Computed values

formula  symmetry  system  method  result
double perovskite InNaRb2F6  -  lithium on the sodium site (Li_Na), site fraction 1/4  r²SCAN  length of lattice vector a 8.598 angstrom; avg. dopant–NN distance (6 neighbors) 2.187 angstrom; volumetric strain based on volume per atom -2.103 %
Pd2Pt7  P-31m, No. 162  -  r²SCAN  length of lattice vector a 4.810 angstrom; cell length c 6.818 angstrom; ρ_calc 19.19 g/cm³; average distance from each atom to its closest neighbor 2.770 angstrom; shortest interatomic distance 2.770 angstrom
V2Mo2S3Se5  P3m1, No. 156  -  r2SCAN+D3(BJ)  length of lattice vector a 3.261 angstrom; cell length c 25.17 angstrom
SnZnKCs  P2_1/m, No. 11  strontium on the cesium site (Sr_Cs), site fraction 1/8  PBEsol  length of lattice vector a 6.477 angstrom; length of lattice vector b 6.206 angstrom; cell length c 7.584 angstrom; avg. dopant–NN distance (14 neighbors) 3.904 angstrom; volumetric strain based on volume per atom -2.858 %
Ga7Hf  Fm-3m, No. 225  tin on the gallium site (Sn_Ga) (next to 12 Ga), site fraction 1/28  r²SCAN  length of lattice vector a 8.259 angstrom; avg. dopant–NN distance (12 neighbors) 3.014 angstrom; volumetric strain based on volume per atom 1.487 %
galena (PbS)  Fm-3m  Sb substituting for S, 12.5% Sb  r2SCAN+rVV10  length of lattice vector a 5.981 angstrom; avg. dopant–NN distance (6 neighbors) 3.053 angstrom; volumetric strain based on volume per atom 2.025 %
MnSn2  I4/mcm  Ru substituting for Mn, 25% Ru  PBEsol  length of lattice vector a 6.519 angstrom; cell length c 5.365 angstrom; avg. dopant–NN distance (10 neighbors) 2.778 angstrom; volumetric strain based on volume per atom 1.266 %
FeN4  P-1, No. 2  -  r²SCAN  length of lattice vector a 2.960 angstrom; length of lattice vector b 3.747 angstrom; cell length c 3.768 angstrom